Computed values

When a surface W atom (bonded to 10 W, and to 2 C of the adsorbate; 0.1 Å above the adsorbate-free surface's top heavy atom; one of 2 alike) beside intact adsorbed PhSH on bare W(110) (coverage 0.88 per nm²) is calculated with PBEsol ΔSCF on r²SCAN+rVV10 geometries (remark: its lab check passed, but had no case like this; at best metastable, as a reacted form is lower), the BE(W 4f7/2) relative to the Fermi edge with single-line experimental calibration is 31.23 eV and the W 4f7/2 binding energy shift relative to the substrate peak is -0.16 eV.
When a W atom (bonded to 1 O at 2.04 Å and 10 W at 2.63 to 3.36 Å; in the electrode's outer plane) in a stack of monoclinic HfO2(010) between W(110) electrodes is calculated with r²SCAN ΔSCF (remark: atoms' shifts narrowly missed their lab check; one small model of the interface), the W 4f7/2 XPS peak position in binding energy (E$_{F}$ = 0, calibrated to one measured peak) is 31.22 eV and the relative W 4f binding energy (mean line inside the electrode set to zero) is 0.20 eV.
We ran r²SCAN ΔSCF on r²SCAN+rVV10 geometries on a W atom (in F4W; bonded to 4 F, and to Mo of the surface) of the adsorbed product of the step WF5* → WF4* + F* (earlier: WF6 dissociates at its bond to F) on bare Mo(110) (coverage 0.89 per nm²) (remark: its lab check passed, but had no case like this; its calibration, in a metal, may not carry over; the product may have lower forms; less sure for a transition metal in a compound) and found that its BE(W 4f7/2) relative to the Fermi edge with single-line experimental calibration is 32.94 eV.
We ran r²SCAN ΔSCF on a W atom (bonded to 2 Si at 2.48 to 2.52 Å and 10 W at 2.67 to 3.15 Å; in the electrode's outer plane) in a stack of W(110)/a-SiO$_{2}$/W(110) stack with 1.8 extra O atoms per nm² (remark: atoms' shifts narrowly missed their lab check; one small model of the interface; the stack has a lower, rebuilt form) and found that its W 4f7/2 XPS peak position in binding energy (E$_{F}$ = 0, calibrated to one measured peak) is 30.55 eV and its relative W 4f binding energy (mean line inside the electrode set to zero) is -0.55 eV.